Calculated properties

* SnGe in P6₃/mmc: PBEsol mean Fermi velocity 9.530 10⁵ m/s
* ruthenium monosilicide (RuSi) in P6₃/mmc, initial structure: NiAs type: PBEsol (remark: doubtful) mean Fermi velocity 2.447 10⁵ m/s
* L11 NiCu in R-3m: WC mean Fermi velocity 3.631 10⁵ m/s
* VTaC₂ in P-6m2, uniaxial strain ε = +2% along [0001]: LDA (remark: doubtful) mean Fermi velocity 3.551 10⁵ m/s
* NaSb in P4/mmm: LDA+SOC mean Fermi velocity 10.87 10⁵ m/s
* GaAuO₂ in P3m1, in the AgGaO₂ lattice: LDA mean Fermi velocity 1.317 10⁵ m/s
* Al₂PSb in R-3m: SCAN (remark: doubtful) mean Fermi velocity 10.77 10⁵ m/s
* 3C-elemental silver: PBE mean Fermi velocity 13.93 10⁵ m/s, Drude plasma energy (mean over directions) 8.995 eV, resistivity times mean free path, ρλ (mean over directions) 8.665 10⁻¹⁶ Ω m² [lab value: plasma energy 9.01 eV]
* AuNaCl₂ in P4/mmm: PBE mean Fermi velocity 3.544 10⁵ m/s
* Ba in Im-3m: PBE (remark: doubtful) mean Fermi velocity 3.445 10⁵ m/s
* CuAl in P4/mmm: WC (remark: doubtful) mean Fermi velocity 8.986 10⁵ m/s
* RuHfN₂ in P-6m2: r²SCAN (remark: doubtful) mean Fermi velocity 3.081 10⁵ m/s
* alpha-Ti in P63/mmc: PBEsol (remark: doubtful) mean Fermi velocity 2.541 10⁵ m/s
* WC in P63mc: RPBE (remark: doubtful) mean Fermi velocity 3.423 10⁵ m/s
* Cu₂NiAg in P4mm: PBE mean Fermi velocity 5.206 10⁵ m/s
* hexagonal close-packed vanadium: AM05 (remark: doubtful) mean Fermi velocity 3.338 10⁵ m/s